Simulation summary

KScBr4 in Cmmm (+3% shear strain between [001] and [100]) was studied in DFT-LDA, where its hole effective mass m_h* harmonically averaged over directions equals 2.022 m₀, its strain energy equals 1.957 meV per atom and its shear component of the stress tensor equals 0.649 GPa. Experimentally, unstrained TiO2 (anatase, I41/amd) has a hole mass of 0.8 m_e. Within vdW-DF-cx, TiO2-II in Pbcn (-3% biaxial strain in the (010) plane) is found to have a hole effective mass m_h* harmonically averaged over directions of 1.106 m₀, a strain energy of 20.95 meV per atom and a half-trace of the in-plane stress tensor (compression negative) of -10.78 GPa. Within DFT-LDA, SnMgS2 in P4mm is found to have a hole effective mass m_h* harmonically averaged over directions of 0.711 m₀. tetragonal Lu2ScAlO6 (lutetium scandium aluminum oxide) in #87 (at 4 GPa) was studied in GGA-PBEsol (remark: doubtful), where its hole effective mass m_h* harmonically averaged over directions equals 1.322 m₀. Within PBE+SOC, cubic KBiTi2O6 (potassium bismuth titanium oxide) in #225 (at 2 GPa) (remark: doubtful) is found to have a hole effective mass m_h* harmonically averaged over directions of 1.101 m₀. Within r2SCAN meta-GGA, tetragonal CaBaSn2O6 (calcium barium tin oxide) in #123 (remark: doubtful) is found to have a hole effective mass m_h* harmonically averaged over directions of 1.112 m₀. trigonal ZnSiN2 in #156 was studied in GGA-PBE, where its hole effective mass m_h* harmonically averaged over directions equals 0.585 m₀, its VRH shear modulus G equals 91.12 GPa, its Hill Young's modulus E_H equals 231.1 GPa, its stiffness matrix element C11 equals 298.8 GPa and its stiffness matrix element C12 equals 112.7 GPa. Within GGA-PBE, orthorhombic Sr2HfTiO6 (strontium hafnium titanium oxide) in #25 (-1.5% biaxial strain in the (001) plane) (remark: doubtful) is found to have a hole effective mass m_h* harmonically averaged over directions of 1.275 m₀. Within GGA-PBE, orthorhombic Ti3GeO8 in #65 (-1.2% biaxial strain in the (010) plane) is found to have a hole effective mass m_h* harmonically averaged over directions of 2.182 m₀, a strain energy of 5.654 meV per atom and a half-trace of the in-plane stress tensor (compression negative) of -7.249 GPa. Within GGA-PBEsol, SrMgBr4 in P4/mmm is found to have a hole effective mass m_h* harmonically averaged over directions of 0.764 m₀. Within GGA-PBEsol, trigonal ScGe2SbTe5 in #156 is found to have a hole effective mass m_h* harmonically averaged over directions of 0.109 m₀. Within r2SCAN meta-GGA, Cd2Mg2S3Te in P3m1 is found to have a hole effective mass m_h* harmonically averaged over directions of 0.367 m₀. Within optB88-vdW, orthorhombic GePb2O6 in #21 (remark: doubtful) is found to have a hole effective mass m_h* harmonically averaged over directions of 5.990 m₀. orthorhombic Mg3Zn4S3Se4 in #44 (-4.5% biaxial strain in the (001) plane, other dimensions held) was studied in vdW-DF-cx, where its hole effective mass m_h* harmonically averaged over directions equals 0.465 m₀, its strain energy equals 40.36 meV per atom and its half-trace of the in-plane stress tensor (compression negative) equals -6.693 GPa. NaTlO in P63mc (-0.5% biaxial strain in the (0001) plane) was studied in r2SCAN meta-GGA, where its hole effective mass m_h* harmonically averaged over directions equals 1.645 m₀, its strain energy equals 0.393 meV per atom and its half-trace of the in-plane stress tensor (compression negative) equals -0.510 GPa. cubic BaSrTi2O6 (barium strontium titanium oxide) in #225 (-2.4% biaxial strain in the (001) plane) was studied in GGA-PBEsol (remark: doubtful), where its hole effective mass m_h* harmonically averaged over directions equals 1.128 m₀. cubic InAlAs2 (indium aluminum arsenide) in #216 (on the lattice of InAlP2) was studied in GGA-PBEsol, where its hole effective mass m_h* harmonically averaged over directions equals 0.196 m₀. monoclinic Mg2Zn2Se3Te in #6 was studied in GGA-PBEsol, where its hole effective mass m_h* harmonically averaged over directions equals 0.287 m₀. InGaAl2N4 in P-42m was studied in GLLB-SC, where its hole effective mass m_h* harmonically averaged over directions equals 0.552 m₀. Within LAK, tetragonal Sr2PbTiO6 (strontium lead titanium oxide) in #99 is found to have a hole effective mass m_h* harmonically averaged over directions of 1.520 m₀. Sn2GeSiO8 in Imm2 (-3.6% biaxial strain in the (001) plane) was studied in GGA-PBE, where its hole effective mass m_h* harmonically averaged over directions equals 1.332 m₀, its strain energy equals 28.57 meV per atom and its half-trace of the in-plane stress tensor (compression negative) equals -12.29 GPa. tetragonal CaZrO3 (calcium zirconium oxide) in #99 was studied in r2SCAN meta-GGA (remark: doubtful), where its hole effective mass m_h* harmonically averaged over directions equals 1.618 m₀. monoclinic Sn3GeSe4 in #6 (-1% biaxial strain in the (001) plane) was studied in optB88-vdW, where its hole effective mass m_h* harmonically averaged over directions equals 0.279 m₀, its strain energy equals 1.478 meV per atom and its half-trace of the in-plane stress tensor (compression negative) equals -0.838 GPa. trigonal Al2GaP2As in #156 (-3% biaxial strain in the (10-10) plane) was studied in DFT-LDA, where its hole effective mass m_h* harmonically averaged over directions equals 0.203 m₀.